Simulation summary

Within DD-PBE0 on HSE06 geometries, the Li–Li complex (Li(Al)–Li(Al)) in w-aluminum nitride (q = -1, S = 1/2, approximately C1 symmetry) (remark: the ground state is unsure) is found to have a net spin magnetization summed over all Al sites of 0.04 electrons, a net spin magnetization summed over all Li sites of 0.05 electrons and a net spin magnetization summed over all N sites of 0.91 electrons.